Formula, Symmetry, Case, measured, Method, Remark, Result
NaLiS, "F-43m, cubic", -, -, PET-MAD-S 1.6+D3(BJ) (machine-learned potential), -, vL (polycrystal) 5.697 km/s; transverse wave speed cT in a polycrystalline solid 3.014 km/s; elastic Debye temperature θD 375.8 K
Pt5SnP, P4/mmm, -, -, r²SCAN, -, electronic DOS in a window of about ±0.2 eV centered on the Fermi energy 0.342 states/eV per atom
Mg3Co2Cu, "Cmmm, orthorhombic", -, -, r²SCAN, -, electronic DOS in a window of about ±0.2 eV centered on the Fermi energy 0.423 states/eV per atom
Ti2W3, R-3m, -, -, LDA, -, average volume per atom 15 Å³ per atom
CsVS2, "C2/c, monoclinic", -, -, PBEsol, without LO-TO splitting, highest optical phonon frequency at Γ 469 1/cm
Cu2PdZn3, "P4/mmm, tetragonal", -, -, r²SCAN, -, ρλ along the c-axis 9.862 10⁻¹⁶ Ω m²
FrBe2BO3F2, "R32, rhombohedral", under biaxial strain of +2% in the (0001) plane, -, PBEsol, -, "total energy per atom referenced to zero strain 7.275 meV per atom; average in-plane normal stress (+ tensile, − compressive) 4.087 GPa"
HfSe3, "P21/m, monoclinic", shear strain of +2.25% between the [100] and [010] directions, "unstrained HfSe3 (P21/m): highest zone-centre phonon = 296 cm⁻¹ (Ag diatomic Se-Se stretch, Raman)", r²SCAN+D3(BJ), without LO-TO splitting, highest optical phonon frequency at Γ 294 1/cm
β-WO3, "Pbcn, orthorhombic", -0.5% axial strain in the [100] direction, -, r²SCAN, without LO-TO splitting, highest optical phonon frequency at Γ 1082 1/cm
B20 PdAl, -, "under biaxial strain of +2% in the (001) plane, other dimensions fixed", -, r²SCAN, -, "electronic DOS in a window of about ±0.2 eV centered on the Fermi energy 0.264 states/eV per atom; total energy per atom referenced to zero strain 12.85 meV per atom; average in-plane normal stress (+ tensile, − compressive) 6.778 GPa"
Al5P3Bi2, "R3m, rhombohedral", cell parameters taken from Al5P3Sb2, -, r²SCAN, -, average nearest-neighbor distance 2.436 Å; mean bond length between the Bi site and its 4 nearest neighbours 2.627 Å
Sc2InN3, "Immm, orthorhombic", -, -, r²SCAN, without LO-TO splitting, highest optical phonon frequency at Γ 559 1/cm
Rb2CdF4, "I4/mmm, tetragonal", under biaxial strain of -0.8% in the (001) plane, -, r²SCAN, -, strain component in the direction normal to (001) 0.549 %
TaAgZn2, "P4mm, tetragonal", -, -, HSE12, -, calculated electronic band gap 0.0 eV
Ba4CuAg7, "Fmm2, orthorhombic", -, -, PBEsol, -, average volume per atom 28 Å³ per atom
YMnAl2, Cmcm, -, -, optB86b-vdW, doubtful: it includes the strain energy of another functional's geometry, formation energy from the elements -0.3 eV atom⁻¹